Formula, Space group, Case, Theory, Result
HfZrN, Pmn21, "(1 0 0)-oriented surface, d_slab = 4.9 Å", r2SCAN+SOC, N(E) within ~0.2 eV of EF 0.875 states/eV per atom
ScTaRu2Si2, Pmn21, "(1 0 0)-oriented surface, d_slab = 4.0 Å", r2SCAN+rVV10, N(E) within ~0.2 eV of EF 0.627 states/eV per atom
MoCo, -, "slab cut parallel to the (101) plane, slab thickness ca. 8 Å, Miller indices {111} referred to the underlying cubic lattice", r2SCAN+SOC, N(E) within ~0.2 eV of EF 1.156 states/eV per atom
beta-brass (CuZn), Pm-3m, "(110) surface, 6.2 Å film", DFT (PBE), N(E) within ~0.2 eV of EF 0.360 states/eV per atom
FeB, -, "(001) film, about 7 Å thick, with Ga for the outermost B", DFT-LDA, N(E) within ~0.2 eV of EF 0.750 states/eV per atom; spin polarisation near the Fermi level -42.61 %; maximum spin magnetic moment on a single atom 1.511 μB
ReCoP, Pnma, "(0 1 0)-oriented surface, d_slab = 5.7 Å", DFT-LDA, N(E) within ~0.2 eV of EF 1.162 states/eV per atom
rutile VO2, -, "(0 0 1)-oriented surface, d_slab = 7.0 Å", DFT (PBEsol), N(E) within ~0.2 eV of EF 0.469 states/eV per atom; spin polarisation near the Fermi level 84.27 %; maximum spin magnetic moment on a single atom 0.922 μB
NiSi2, Fm-3m, -, LDA (VWN), N(E) within ~0.2 eV of EF 0.303 states/eV per atom; ⟨vF⟩ 6.956 10⁵ m/s